With rev-vdW-DF2, we obtain for the reaction EtCpH* → (EtCp)* + H* on Si-terminated CoSi2(111) (EtCpH: 1-ethylcyclopentadiene) (remark: not checked against measurements) a reaction energy relative to isolated adsorbed species, without coadsorbate interactions of 0.03 eV.

With RPBE//rev-vdW-DF2, we obtain for the reaction CH3CH2CH2CH2* → CH3CH2CH2CH* + H* on Ni/Si-terminated NiSi(111) (remark: not checked against measurements) a reaction energy relative to isolated adsorbed species, without coadsorbate interactions of 0.20 eV.